Computed values

crystal	system	functional	remark	(2+/1+) defect level above the top of the valence band [eV]	(2+/1+) defect level below the bottom of the conduction band [eV]	(1+/0) defect level above the top of the valence band [eV]	(1+/0) defect level below the bottom of the conduction band [eV]
tetragonal DyNbO₄	Nb-on-Dy antisite (NbDy)	r²SCAN with HSE06 band edges	further charges may be stable; 4f levels left out	3.44	2.01	4.06	1.40